Calculated properties

(110)-oriented PtNiAl2 surface in Pmmm, 6.4 Å thick layer | DFT (PBE) | surface energy γ: 1.3 J/m^2
(001)-oriented B1 yttrium nitride surface, 12.3 Å thick layer | SevenNet-l3i5 (machine-learned potential) | surface energy γ: 0.9 J/m^2
(100)-oriented PbSn4Se5 surface in I4/mmm, 6.5 Å thick layer | DFT-LDA (remark: doubtful: it includes the strain energy of another functional's geometry) | surface energy γ: 0.6 J/m^2
InAlO3 in C2/m, (100) surface, 6.3 Å film | SevenNet-0+D3(BJ) (machine-learned potential) | surface energy γ: 0.6 J/m^2
CuAuSn in I4/mmm, (001) surface, 12.8 Å film | r2SCAN meta-GGA (remark: doubtful: it includes the strain energy of another functional's geometry) | surface energy γ: 0.7 J/m^2
(010)-oriented Pt2AgCu3 surface in Amm2, 3.7 Å thick layer | PET-OMAD-S (machine-learned potential) | surface energy γ: 1.7 J/m^2
(100)-oriented CoNi2Si6 surface in I4/mmm, 3.8 Å thick layer | DFT (PBE) (remark: doubtful: it includes the strain energy of another functional's geometry) | surface energy γ: 1.4 J/m^2
(100)-oriented NbCoNiSi2 surface in I-4m2, 3.6 Å thick layer | DFT (PBEsol) | surface energy γ: 2.6 J/m^2
(110)-oriented RuAl2 surface in I4/mmm, 4.4 Å thick layer | DFT (PBEsol) | surface energy γ: 2.0 J/m^2
Al4P2AsSb in Cm, (010) surface, 8.1 Å film | PET-OMat-S (machine-learned potential) | surface energy γ: 0.6 J/m^2
(010)-oriented HfTa2Nb2C5 surface in Cm, 6.7 Å thick layer | PET-OMAD-S (machine-learned potential) | surface energy γ: 1.7 J/m^2
half-Heusler TaFeSb in F-43m, (110) surface, 6.3 Å film | DFT (PBEsol) (remark: doubtful: it includes the strain energy of another functional's geometry) | surface energy γ: 2.3 J/m^2
(001)-oriented IrSn4 surface in Ccce, 6.3 Å thick layer | r2SCAN+SOC (remark: doubtful: it includes the strain energy of another functional's geometry) | surface energy γ: 0.9 J/m^2
GdN (gadolinium nitride) in Fm-3m, (001) surface, 19.7 Å thick layer | DFT (PBEsol) | surface energy γ: 1.0 J/m^2
(001)-oriented PtCu2Al2 surface in C2/m, 4.5 Å thick layer | DFT (PBEsol) (remark: doubtful: it includes the strain energy of another functional's geometry) | surface energy γ: 1.7 J/m^2
(110)-oriented ScAlN2 surface in P4/mmm, 8.5 Å thick layer | PET-OMAD-S+D3(BJ) (machine-learned potential) | surface energy γ: 1.8 J/m^2